Calculated properties

C14H12CdN6O2S2 [P21/c]
functional: r²SCAN+rVV10
theoretical layer band gap: 3.00 eV
theoretical layer least direct gap: 3.03 eV

O6Sb2U [C2/m]
functional: HSE
theoretical layer band gap: 3.79 eV